Computed values

[hybrid DFT (HSE06)] orthorhombic AlAs2B (space group Pmn21): highest Gamma-point phonon wavenumber of the calculated cell = 625.8 cm^-1
[MACE-MPA-0+D3(BJ) (machine-learned potential)] cubic Mg3NiO4 (space group Pm-3m), +3% uniaxial strain along [110]: highest Gamma-point phonon wavenumber of the calculated cell = 530.0 cm^-1, strain energy = 6.942 meV/atom, uniaxial stress (tension positive) = 7.809 GPa
[DFT (LDA)] Hg3Sb2Cl2 (space group P-1): highest Gamma-point phonon wavenumber of the calculated cell = 271.5 cm^-1
[DFT (r2SCAN)] cubic HOY (space group F-43m): highest Gamma-point phonon wavenumber of the calculated cell = 1091 cm^-1
[DFT (r2SCAN)] NbVF6 (space group I4/mmm), +3% biaxial strain in the (001) plane: highest Gamma-point phonon wavenumber of the calculated cell = 571.3 cm^-1, largest local magnetic moment (spin contribution) = 2.301 Bohr magnetons, strain energy = 21.05 meV/atom, avg. in-plane stress (+ = tension) = 6.324 GPa
[r²SCAN+D3(BJ)] rhombohedral Mg3NbO8Sb (space group R3m): highest Gamma-point phonon wavenumber of the calculated cell = 869.2 cm^-1, enthalpy of mixing ΔH_mix from the R-3m end members Mg3Sb2O8 and Mg3Nb2O8 = -0.756 meV/atom
[DFT (LDA)] MoOBr2Cl2 (space group P1): highest Gamma-point phonon wavenumber of the calculated cell = 935.3 cm^-1
[PET-OMat-S (machine-learned potential)] Cs2Pb2I3Cl2Br (space group Amm2): highest Gamma-point phonon wavenumber of the calculated cell = 201.8 cm^-1